Computed values

Calculations on the lanthanum titanium oxide LaTiO (P4/nmm) with r2SCAN meta-GGA yield an average volume per atom of 17.9 Å^3/atom.
Calculations on BaZn2GaSn intermetallic (I4mm) with GGA-PBEsol yield an average volume per atom of 23.0 Å^3/atom.
Calculations on the barium platinum gold antimonide Ba3PtAu2Sb3 (R32) with GGA-PBEsol (remark: without LO-TO splitting) yield an ω_max(Γ) of 179 cm-1.
With HSE06 hybrid DFT, we obtain for GePTl (P3m1) (lattice fixed to that of AlGeP) a computed Eg (direct) of 0.800 eV.
With DFT-LDA, we obtain for the copper tin bromide Cu2SnBr6 (R-3) an average volume per atom of 25.5 Å^3/atom.
Calculations on Ti6PdPt intermetallic (Pm-3) with HSE06 hybrid DFT yield a computed Eg of 0.00 eV.
With r2SCAN meta-GGA, we obtain for BiCdLi2MgSb (Pmm2) (applied [001]–[100] shear of +1.8%) a strain energy of 0.739 meV/atom and a shearing stress of 0.516 GPa.
With HSE06 hybrid DFT, we obtain for WTiPd4 intermetallic (P4/mmm) (remark: doubtful: it includes the strain energy of another functional's geometry) a heat of formation of -0.31 eV/atom.